First-principles data

Ni$_{2}$MoV$_{5}$ in P$\bar{4}$m2 / OFR2 (remark: doubtful: it includes the strain energy of another functional's geometry) / energy of mixing ΔE$_{mix}$ (reference states: V$_{3}$Ni and Mo$_{3}$Ni, both in space group Pm$\bar{3}$n) 1.127 meV per atom